Calculated properties

Task: estimate the r²SCAN+rVV10 result for the As_Mo defect in 2H-MoSe₂ (space group P6₃/mmc).
Answer: closest arsenic–selenium distance, charge state 0 2.48 angstrom and off-center displacement of As (charge state 0) 0.61 angstrom